First-principles data

Compound & Space group & Case & Functional & Remark & Result & measured \\
\hline
ReMoO6 & P4mm, tetragonal & in the WMoO6 lattice & DFT (LDA) & - & density of states within about 0.2 eV of the Fermi level 0.196 states/eV per atom & - \\
Ag6GeCrS8 & Pm & - & PET-OMat-S (machine-learned potential) & without LO-TO splitting & highest zone-center phonon frequency 457 cm-1 & - \\
3C-SiC & F-43m & at 2.5 GPa & PW91 & - & mean electronic relative permittivity 6.932; long-wavelength refractive index (mean over directions) 2.633; birefringence (extraordinary less ordinary index) 0.000 & SiC (3C, F-43m) at ambient pressure: electronic permittivity 6.38 (298 K); SiC (cubic, F-43m) at ambient pressure: refractive index 2.65 (at 589 nm); SiC (phase not stated) at ambient pressure: size of the birefringence 0.043 (visible) \\
WRe & Cmmm & - & DFT-r2SCAN & - & volume 15.4 Å³/atom & - \\
ε-iron monosilicide & - & - & PET-MAD-S 1.6 (machine-learned potential) & - & longitudinal speed of sound in a polycrystal 7.787 km/s; transverse speed of sound in a polycrystal 4.537 km/s; elastic Debye temperature 679.8 K & Debye temperature 680 K (B20, from elastic constants) \\
antimony(III) selenide & - & nanosheet & r2SCAN+D4 & - & calculated band gap 0.77 eV & - \\
TiRh3Al6 & Amm2 & at 5 GPa & DFT-PBEsol & - & lattice constant a 4.323 Å; lattice constant b 4.335 Å; lattice constant c 14.61 Å; density 6.289 g/cm³; mean distance to the nearest neighbour 2.553 Å; mean distance from the Rh site to its 14 nearest neighbours 2.780 Å & - \\
MgCdZnO3 & Imm2, orthorhombic & +3% strain along [100], no Poisson relaxation & DFT-PBE & - & energy relative to the unstrained cell 6.144 meV/atom; uniaxial stress, positive in tension 4.952 GPa & - \\
ZrSnS4 & - & nanosheet, in the ZrSnSe4 lattice & DFT-r2SCAN & - & ionization energy 7.03 eV & - \\
gallium(III) phosphide & P63/mmc, hexagonal & - & DFT-PBEsol & - & density of states within about 0.2 eV of the Fermi level 0.351 states/eV per atom & - \\
MgSnSi2O7 & C2, monoclinic & - & SevenNet-l3i5 (machine-learned potential) & - & formation energy -2.46 eV/atom & - \\
MgZnSi2O6 & C2/c & - & SevenNet-0 (machine-learned potential) & - & bulk modulus 92 GPa & - \\
Cs2YAsSe & P-6m2, hexagonal & - & SevenNet-l3i5+D3(BJ) (machine-learned potential) & - & lowest optical phonon at the zone centre (negative if imaginary) 16.25 cm⁻¹ & - \\
C3Si3N8 & Pm & - & DFT-PBEsol & - & volume 8.2 Å³/atom & - \\
HfZrTi2O8 & C222 & -0.75% biaxial strain in the (001) plane & PBEsol+U & - & calculated band gap 2.69 eV & - \\
TaNb3C4 & Pmmm, orthorhombic & - & MACE-MPA-0 (machine-learned potential) & - & bulk modulus 345 GPa & - \\